{"formula": "Ne", "sg": "Fm3̄m, no. 225", "xc": "HSE06+D3", "CBM effective mass [mₑ]": 0.76, "measured": "Ne (solid, Fm-3m): electron mass 0.5 m_e (from Wannier series of Xe impurity, impurity exciton spectra)"}
{"formula": "CaCoSn₂", "sg": "P4/nmm, no. 129", "case": "at 6 GPa", "xc": "r²SCAN", "electronic DOS in a window of about ±0.2 eV centered on the Fermi energy [states/eV per atom]": 0.630}
{"formula": "Mg₂BeCd₃Se₆", "sg": "P3m1, no. 156", "xc": "PBEsol", "lowest optical phonon frequency at Γ (imaginary shown as negative) [cm^-1]": 24.53}
{"formula": "C₇H₅BrO₂", "sg": "P2₁, no. 4", "xc": "r²SCAN+rVV10", "CBM effective mass [mₑ]": 3.97}